Ta(110) on Ta2O5(110) (B-type pentoxide structure) by r2SCAN+rVV10 (remark: this method failed a lab check: a work of adhesion's change between two substrates) -> work of separation 2.00 J/m², work of adhesion (at most twice the metal's surface energy) 2.00 J/m², contact angle 108 degrees